Simulation summary

PBEsol+SOC predicts that Ce₂NOCl [#156] has a magnetization M of 0.4 μB per atom.

r²SCAN gives UFeGa [#189] (remark: doubtful) a magnetization M of 0.2 μB per atom.

PBEsol+SOC gives Sc₅Mn₄Cu [#123] a magnetization M of 0.7 μB per atom.

GGA-PBEsol predicts that Y8Fe2InGa5 [I4/mmm] has a magnetization M of 0.1 μB per atom.

DFT-LDA gives MnPdTe [R3m] a magnetization M of 0.0 μB per atom.

GGA-PBEsol gives Mn2Ni3 [R-3m] (remark: doubtful: the run may have ended in a false, metastable or unconverged electronic or spin state) a magnetization M of 0.0 μB per atom.

PBEsol+SOC gives TiVS₃Se [#6] a magnetization M of 0.2 μB per atom.

r²SCAN gives CaCdMn8As4 [P2/m] (remark: doubtful: the cells may be in different spin or electronic states, so their differences needn't come from the stated change) a magnetization M of 2.3 μB per atom.

r²SCAN gives MnPtS₂ [#166] (ferromagnetic (11-20) sheets with alternating magnetization) a magnetization M of 0.0 μB per atom.

r²SCAN predicts that rhombohedral BiFeO₃ (applied [0001]–[11-20] shear of +1.8%) has a magnetization M of 0.0 μB per atom. When BiFeO3 (perovskite) is measured, the saturation moment per atom is 0.01 μB (in a saturating field, 5 K, weak ferromagnetism of canted antiferromagnet, epitaxial film, SQUID magnetometry).

BEEF-vdW predicts that VMn₃Te₈ [#166] has a magnetization M of 0.9 μB per atom.

rev-vdW-DF2 predicts that MnPdPtO₆ [#163] (ferromagnetic (0001) sheets with alternating magnetization) has a magnetization M of 0.0 μB per atom.

N12 predicts that a 2D sheet of NpSO₅ (in-plane strain: +1.2%, biaxial) has a magnetization M of 0.1 μB per atom.

GGA-PBEsol predicts that ZrCr₂AlC₂ [#194] has a magnetization M of 0.4 μB per atom.

DFT-LDA predicts that MnFe₂Al [#123] has a magnetization M of 1.3 μB per atom. Measurements on MnFe2Al (L21) find a saturation moment per atom of 0.395 μB (spontaneous magnetisation at 4.2 or 5 K).

r2SCAN+SOC predicts that FeSnAl [#107] (fixed FeGaAl cell) has a magnetization M of 0.3 μB per atom.

HSE predicts that Ag2CrO2 [P-3m1] (spins parallel) has a magnetization M of 0.5 μB per atom.

GGA-PBEsol gives MnCo₂Pd₉ [#123] (fixed MnCo₂Ni₉ cell) a magnetization M of 0.7 μB per atom.

r2SCAN-L predicts that Mn₃B₄ [#71] ((100) plane strained biaxially by -2.4%) has a magnetization M of 0.8 μB per atom.

r2SCAN+D3(BJ) predicts that CuF3 [C2/m] (+4.5% shear strain between [010] and [001]) has a magnetization M of 0.5 μB per atom.

PBEsol+SOC gives Fe₂MnB₂ [#127] a magnetization M of 0.9 μB per atom.

HSE predicts that SrMnNiSi₂ [#5] (fixed SrMnNiGe₂ cell) has a magnetization M of 0.7 μB per atom.

GGA-PBEsol predicts that MnPt2Pd8 [C2/m] (spins alternating (001) planes) has a magnetization M of 0.0 μB per atom.

DFT-LDA gives Pt5NiCu4 [P4/mmm] a magnetization M of 0.1 μB per atom.

r²SCAN predicts that CrZn [#221] has a magnetization M of 0.0 μB per atom.

PBEsol+SOC predicts that Cs₂KTbCl₆ [#225] has a magnetization M of 0.6 μB per atom.

GGA-PBEsol predicts that Mn₃FeAl₄ [#123] (uniaxial strain ε = -3% along [001]) has a magnetization M of 0.8 μB per atom.

r²SCAN predicts that Fe₁₃Ga₃ [#38] (at 10 gigapascals) has a magnetization M of 2.0 μB per atom.

v2-sregTM predicts that Fe₂Ni [#71] has a magnetization M of 2.0 μB per atom.

TPSS predicts that MoGeO₄ [#113] has a magnetization M of 0.3 μB per atom.

HSE predicts that CeZnCd [#189] (remark: doubtful) has a magnetization M of 0.4 μB per atom.

DFT-LDA predicts that FeRh₃Al₂ [#123] (-2.4% biaxial (001) strain at constant perpendicular cell length) has a magnetization M of 0.6 μB per atom.